Simulation summary

compound & symmetry & theory & result \\
\hline
Rb₃U₃NpS₈ & R3̄m & r2SCAN+rVV10 & formation energy from the elements -1.82 eV/atom \\
Cu₂P₈Se₃I₂ & Pbcm & r2SCAN+SOC & valence-band spin splitting 0.00 meV; spin-splitting coefficient αVB 0.00 eV Å; conduction-band spin splitting 0.00 meV; CB spin-splitting coefficient α 0.00 eV Å \\
Ni₉Ga₂As & P4/mmm & r2SCAN meta-GGA & Ni 3d projected DOS at the Fermi level (states/eV per Ni atom) 0.57; Ga 4s projected DOS at the Fermi level (states/eV per Ga atom) 0.047; Ga 4p projected DOS at the Fermi level (states/eV per Ga atom) 0.083; As 4s projected DOS at the Fermi level (states/eV per As atom) 0.006; As 4p projected DOS at the Fermi level (states/eV per As atom) 0.11 \\
Sr3Mg7Zn2 & R-3m & r2SCAN meta-GGA & calculated electronic band gap 0.00 eV \\